{"compound": "(100)-oriented monoclinic In2GaAlTe4 surface", "space_group": "C2", "system": "7.0 Å thick film", "method": "PBEsol", "electron affinity [eV]": 4.22}
{"compound": "(010)-oriented orthorhombic NbW2Mo3 surface", "space_group": "Cmmm", "system": "4.7 Å thick film", "method": "HISS", "work function [eV]": 3.70}
{"compound": "(101)-oriented tetragonal Rb2TeO2F4 surface", "space_group": "I4/m", "system": "10.2 Å thick film", "method": "PBEsol", "ionization energy [eV]": 6.45}
{"compound": "fluorite plutonium dioxide", "system": "neutral oxygen self-interstitial (O(i)), calculated in a cell of 24 atoms", "method": "HSE06", "net spin moment of the cell [μB]": 30, "largest spin moment on one atom [μB]": 3.728}
{"compound": "tetragonal zircon BiVO4", "space_group": "I41/amd", "method": "HSE06", "calculated widest gap near the Fermi level [eV]": 3.720, "calculated gap between filled and empty levels [eV]": 3.720}
{"compound": "BaI4", "space_group": "P-1", "system": "(100) surface, 11.5 Å film", "method": "HSE12", "calculated smallest direct gap [eV]": 2.416}
{"compound": "orthorhombic CdHg3S2Te2", "space_group": "Amm2", "system": "neutral sulfur monovacancy (V(S)), calculated in a cell of 32 atoms", "method": "PBEsol0", "calculated widest gap near the Fermi level [eV]": 1.491, "calculated gap between filled and empty levels [eV]": 1.491}
{"compound": "monoclinic HfTaTi2Se8", "space_group": "C2/m", "system": "free-standing 2D crystal, 2 monolayers", "method": "LDA", "density of states within about 0.2 eV of the Fermi level [states/eV per atom]": 0.431}